When the band of the rock of CH3 bonded to N (mixed with the rock of CH3 bonded to C; the lower in wavenumber of 2 such; 7 modes per cell) at the reacting site after the step Hf(NEtMe)4 → Hf(NEtMe)3* + NEtMe* on clean Si(100)-p(2×2) with buckled dimers (1.2 nm² cell) is calculated with r²SCAN+rVV10 (remark: the product may have lower forms), the mean harmonic wavenumber weighted by IR intensity is 1127 cm⁻¹ and the harmonic frequency with H replaced by D is 940 cm⁻¹.

We ran r²SCAN+rVV10 on the band of the antisymmetric Ga-C stretch of CH3 bonded to Ga (one mode per cell) at the reacting site after the step O-H* + GaMe3 → O-GaMe2* + CH4 on α-cristobalite SiO₂(101) surface with 4.9 single silanol groups per nm² (1.6 nm² cell) (remark: such values missed their lab check in r2SCAN+rVV10; the product may have lower forms) and found that its harmonic vibrational wavenumber ν̃ is 614 cm⁻¹ and its harmonic frequency with H replaced by D is 565 cm⁻¹.